[PBE] FeTaSe4 (P-6m2): density of states N(E) averaged over approximately EF ± 0.2 eV = 0.676 states/eV per atom, spin polarization near EF = -12.68 %, largest local magnetic moment (spin contribution) = 1.683 μ_B
[PBE+D3] rock-salt LaP (Fm-3m), +1.2% shear strain between [110] and [001] (remark: doubtful): density of states N(E) averaged over approximately EF ± 0.2 eV = 0.095 states/eV per atom
[r2SCAN] MnPtNi6 (P4/mmm): density of states N(E) averaged over approximately EF ± 0.2 eV = 1.022 states/eV per atom, spin polarization near EF = -69.07 %, largest local magnetic moment (spin contribution) = 3.700 μ_B
[PBE] ZrHfSi2 (Pmmn): density of states N(E) averaged over approximately EF ± 0.2 eV = 0.419 states/eV per atom
[PBE] Sr2PdZnSi6 (Cm), at 20 GPa: density of states N(E) averaged over approximately EF ± 0.2 eV = 0.215 states/eV per atom
[PBE] FeNiB2 (Amm2), +1.2% uniaxial strain along [010]: density of states N(E) averaged over approximately EF ± 0.2 eV = 0.376 states/eV per atom, average vF = 3.501 10⁵ m/s, spin polarization near EF = 14.50 %, largest local magnetic moment (spin contribution) = 1.130 μ_B
[rev-vdW-DF2] Pb2RuTaO6 (Pmm2): density of states N(E) averaged over approximately EF ± 0.2 eV = 0.308 states/eV per atom, spin polarization near EF = -45.31 %, largest local magnetic moment (spin contribution) = 0.687 μ_B
[PBEsol] B2 YCu, in the unit cell of YZn: density of states N(E) averaged over approximately EF ± 0.2 eV = 0.614 states/eV per atom, average vF = 5.582 10⁵ m/s
[r2SCAN] InGa2BSb4 (P3m1) (remark: doubtful): density of states N(E) averaged over approximately EF ± 0.2 eV = 0.075 states/eV per atom
[GFN1-xTB (tight binding)] GeSi3C3Sn (P3m1), +2.4% biaxial strain in the (11-20) plane: density of states N(E) averaged over approximately EF ± 0.2 eV = 0.137 states/eV per atom, E(ε) − E(0) = 14.71 meV atom⁻¹, mean in-plane stress σ∥ (positive = tensile) = 6.802 GPa
[r2SCAN] NbMn (R-3m): density of states N(E) averaged over approximately EF ± 0.2 eV = 0.856 states/eV per atom, average vF = 4.958 10⁵ m/s
[PBEsol+U] Ba2TiNbO6 (P4/mmm): density of states N(E) averaged over approximately EF ± 0.2 eV = 0.196 states/eV per atom
[AM05] PtPd2NiGe4 (Pm), -4.5% equibiaxial strain in (001), other strain components zero: density of states N(E) averaged over approximately EF ± 0.2 eV = 0.291 states/eV per atom, E(ε) − E(0) = 75.05 meV atom⁻¹, mean in-plane stress σ∥ (positive = tensile) = -19.57 GPa
[PBEsol] Mg2MoB6 (P6/mmm) (remark: doubtful): density of states N(E) averaged over approximately EF ± 0.2 eV = 0.256 states/eV per atom
[PBEsol] Li2ZrMoO4 (P-6m2): density of states N(E) averaged over approximately EF ± 0.2 eV = 0.644 states/eV per atom
[PBEsol] CuPSe2 (R3m) (remark: doubtful): density of states N(E) averaged over approximately EF ± 0.2 eV = 0.103 states/eV per atom
[WC] B2 TaRu (Pm-3m): density of states N(E) averaged over approximately EF ± 0.2 eV = 1.498 states/eV per atom, average vF = 3.131 10⁵ m/s
[PBE+rVV10L] In2AuSb3 (Imm2): density of states N(E) averaged over approximately EF ± 0.2 eV = 0.453 states/eV per atom
[PBEsol] Ru2PtNi (C2/m), in the unit cell of Fe2PtNi: density of states N(E) averaged over approximately EF ± 0.2 eV = 1.345 states/eV per atom, average vF = 3.264 10⁵ m/s
[PBEsol] Pb2SnNbO6 (P4/mmm): density of states N(E) averaged over approximately EF ± 0.2 eV = 0.392 states/eV per atom
[PBEsol] TiMo3Al2C2 (P3m1) (remark: doubtful: the k-mesh, or the interpolation on it, may be too coarse): density of states N(E) averaged over approximately EF ± 0.2 eV = 0.372 states/eV per atom
[LDA+U] Sr2TiNbO6 (P4/mmm), +2.4% uniaxial strain along [110], other dimensions held: density of states N(E) averaged over approximately EF ± 0.2 eV = 0.203 states/eV per atom
[WC] NbWSi4 (C2/m): density of states N(E) averaged over approximately EF ± 0.2 eV = 0.265 states/eV per atom
[LDA] simple cubic germanium (Pm-3m) (remark: doubtful): density of states N(E) averaged over approximately EF ± 0.2 eV = 0.452 states/eV per atom, average vF = 14.41 10⁵ m/s
[rSCAN] Pd2GeSi (Pmc21): density of states N(E) averaged over approximately EF ± 0.2 eV = 0.268 states/eV per atom
[r2SCAN] RuCo (R-3m) (remark: not the ground state): density of states N(E) averaged over approximately EF ± 0.2 eV = 1.274 states/eV per atom, average vF = 4.063 10⁵ m/s, spin polarization near EF = -14.30 %, largest local magnetic moment (spin contribution) = 1.806 μ_B
[PBEsol] MnFe2Si (Fm-3m), under uniaxial strain of +1% in the [111] direction: density of states N(E) averaged over approximately EF ± 0.2 eV = 0.997 states/eV per atom, average vF = 1.335 10⁵ m/s, spin polarization near EF = 98.01 %, largest local magnetic moment (spin contribution) = 2.412 μ_B, E(ε) − E(0) = 1.441 meV atom⁻¹, axial stress under uniaxial loading (tensile positive) = 4.343 GPa
[SCAN] TiNbRu4IrAl3 (Amm2), (100)-plane biaxial strain: -2.25% (remark: doubtful): density of states N(E) averaged over approximately EF ± 0.2 eV = 0.360 states/eV per atom
[PBEsol] PbGe9 (Imm2): density of states N(E) averaged over approximately EF ± 0.2 eV = 0.080 states/eV per atom
[PBEsol] Ge3C (P63mc): density of states N(E) averaged over approximately EF ± 0.2 eV = 0.166 states/eV per atom
[LDA (VWN)+SOC] MgPb3 (Pm-3m) (remark: doubtful): density of states N(E) averaged over approximately EF ± 0.2 eV = 0.492 states/eV per atom, average vF = 6.199 10⁵ m/s
[vdW-DF] MoReS4 (P-6m2): density of states N(E) averaged over approximately EF ± 0.2 eV = 0.588 states/eV per atom